Formula; Space group; System; Theory; Electron work function [eV]; observed
Al2Ni3Si3; R3m; (11-20) surface plane, non-spin-polarized; r2SCAN meta-GGA; 4.8; -
Pd2Se; Pnma; (301) surface; r2SCAN meta-GGA; 5.1; -
Hf2YB6; P6/mmm; (11-21) surface plane; r2SCAN meta-GGA; 3.8; -
hP6-WB2; -; (10-10) surface plane; r2SCAN meta-GGA; 4.3; -
SnPd6Sc; P4/mmm; (2 0 1) surface plane; r2SCAN meta-GGA; 4.5; -
AlB2-type TiB2; -; (11-22) surface plane; GGA-PBEsol; 4.4; TiB2 (P6/mmm): work function = 4.19 eV
C14 Co3W2Si; -; (11-22) surface plane; r2SCAN meta-GGA; 4.5; -
Pt5NbSi; P4/mmm; (0 0 1) surface plane; r2SCAN+rVV10; 5.3; -